First-principles data

Ge1 O8 Si1 Sn2 in Pmmm; PBEsol+D3(BJ) (remark: doubtful: the cell and its end members may not have kept one structure); mixing energy relative to SnGeO4 and SnSiO4 in the Pmmm structure: -2.088 meV per atom